Calculations on Sc2TeS2 (Fddd) with hybrid DFT (HSE06) yield a computed bandgap energy of 0.68 eV.

Calculations on TlYTe4 (P4/nbm) with DFT (r2SCAN) yield a net magnetic moment μ of 0.00 μ_B/atom.

Calculations on Hf3Fe8Ga (R3m) with r²SCAN+DMFT at 600 K with a fixed double counting, paramagnetic, from the conductivity under 0.5 eV yield a DMFT plasma frequency from the optical conductivity below 0.5 eV of 4.27 eV.

With BSE on r²SCAN, we obtain for monoclinic Ga2S3 (Cc) a linear dichroism at the S 1s absorption edge of 0.24 Mb and a BSE core-exciton binding energy of the first S K-edge peak of 0.7 eV.

With r²SCAN+U, we obtain for K3V3O8 (P-3m1) a net magnetic moment μ of 0.00 μ_B/atom.

Calculations on Cu2InBS4 (I-4) with full matrix elements in PBEsol, on HSE06's bands yield a μn computed using full matrix elements of 440 cm²/Vs.

With DFT (r2SCAN), we obtain for TaRhSn (F-43m) an enthalpy of formation of -0.52 eV per atom.

With DFT (r2SCAN), we obtain for HgGaSbTe (R3m) a cell volume per atom of 31.9 Å3/atom.

With DFT (r2SCAN), we obtain for Hf2TiC3 (P-3m1) an electrical resistivity at 300 K of 14.0 uOhm cm.

With r²SCAN+rVV10, we obtain for Zr2Se (Pnnm) a bulk modulus B0 of 129 GPa.

Calculations on LiSb4Te7 (P-3m1) (wavelength: 750, thickness: 10) with r²SCAN+rVV10, from the optical spectrum yield a conduction-electron plasma energy of 1.69 eV.

With r²SCAN+rVV10, we obtain for CuSnIrS4 (Imma) a modulus of rigidity of 51 GPa and a Young's modulus of elasticity of 130 GPa.